Computed values

Formula	Space group	Case	Method	Remark	Result
ZrV₃O₉	Cc, #9	-	r2SCAN+U	-	shear modulus G 24 GPa; elastic modulus (E) 59 GPa
CuPdS₂ (104)	P4₂/mmc, #131	-	DFT-r2SCAN	-	E_surf 0.67 J/m²
HgAs	P-3m1, #164	-	optB86b-vdW	-	calculated smallest direct band-gap energy Eg,dir 0.82 eV
NiFe₂O₄	P4₁22, #91	pair: Fe Ni	PET-OMATPES, in a cluster expansion on structures that the potential relaxed and DFT didn't	-	energy of ordering from the cluster expansion of a machine-learned force field 38 meV per atom
defect chalcopyrite ZnGa₂S₄	-	-	the study of doping limits (r2SCAN+rVV10, against HSE06's band edges)	-	n-type Fermi-level limit below EC 0.82 eV; VBM-referenced Fermi energy at the hole-doping limit 1.10 eV
MnPd₄ (121)	I4/m, #87	-	DFT-r2SCAN	on (121), S next to Mn and Pd, H to Pd, at a higher saddle than the lowest, with the bond at 1.68 Å	r2SCAN transition-state energy for H₂S dissociation -0.516 eV
La₄HfN₅	I4, #79	neutral nitrogen vacancy (V_N), N-rich	DFT-r2SCAN	-	energy of formation 3.54 eV
HgCdOSe	Pca2₁, #29	-	DFT-r2SCAN	-	enthalpy of formation -0.63 eV per atom
La₄Te₂Br₃	P-3m1, #164	-	r2SCAN+rVV10	-	magnetic moment per atom 0.00 μ_B/atom
SiBr₂Cl₂ (20-1)	P2₁/c, #14	-	r2SCAN+rVV10	-	E_surf 0.10 J/m²
full-Heusler Fe₂NbGa	-	-	DFT-r2SCAN	-	bulk modulus B 153 GPa
Nb₂B (312)	I4/mcm, #140	-	DFT-r2SCAN	-	E_surf 2.93 J/m²